We ran VASP (HSE06, coarse mesh) on +1%-strained AlIn3Sb4 and found that its radiative B coefficient is 1.04 10⁻¹⁰ cm³/s, its log₁₀ of the direct h-h-e Auger–Meitner coefficient C_p is -29.31 cm⁶/s and its energy of the lowest X or L valley above the Γ valley is 0.404 eV.